Task: estimate the r²SCAN result for La/Nb co-doped tetragonal ZrO₂ (P42/nmc) with 3.12% La and 3.12% Nb on the cation sites (stress-free, one quasi-random Zr30LaNbO64 cell) (remark: not checked against measurements).
Answer: computed electronic band gap (counting any defect levels) 3.85 eV

Q: What does transition-state theory on r2SCAN+rVV10 give for the reaction O-H* + MoO2Cl2 → O-MoOCl2(OH)* at a full inhibitor layer of trimethoxy(propyl)silane (bound by Si(nPr)(OMe)3 + H* → SiC5H13O2* + CH4O; 1.6 per nm²) on amorphous Ta2O5 with 4.7 OH per nm² (1.27 nm² cell, gas at 10 Pa) (remark: not checked against measurements; one patch of a glass that a learned potential made; the slab has a lower form; with estimated vibrations)?
A: The log10 of the prefactor of the reaction from the adsorbed state in s⁻¹ at 400 °C is 12.2 and the lg(k/s⁻¹) for the reaction starting from the adsorbed state, 400 °C is 3.1.

Q: What does r2SCAN+rVV10 give for layered hexagonal AlN alloyed with Gd (16.7% of the cation sublattice), flat layers imposed (clamped to the wurtzite phase's (0001) plane at -1% biaxial strain, one quasi-random Al40Gd8N48 cell) (remark: not checked against measurements)?
A: The lattice parameter a is 3.195 angstrom and the cell length c is 4.878 angstrom.

Task: estimate the HSE06-D3(BJ)//r2SCAN+rVV10 result for the reaction Al(NH3)* + NH3(g) → Al(NH3)2* at a top Al atom (originally bonded to 5 F) on 5-fold site of α-AlF₃(011̄2) (1.92 nm² cell) (remark: not checked against measurements; a state may be metastable).
Answer: reaction energy for uptake of the ligand 0.43 eV